Computed values

SF6 on an unpassivated Si(100) wafer surface, p(2×2) with buckled dimers, coverage 0.85 × 10¹⁴ cm⁻², molecular state | r²SCAN+rVV10 (remark: at best metastable, as a reacted form is lower in r2SCAN+rVV10) | nearest nonbonded approach of adsorbate F to surface Si: 3.21 Å | largest change in S-F bond length on adsorption: 0.007 Å
adsorbed XeF2 on alpha-quartz SiO2(0001), 9.7 geminal SiOH/nm², coverage 0.70 × 10¹⁴ cm⁻², molecular state | r²SCAN+rVV10 | nearest nonbonded approach of adsorbate F to surface Si: 3.10 Å | largest change in Xe-F bond length on adsorption: 0.021 Å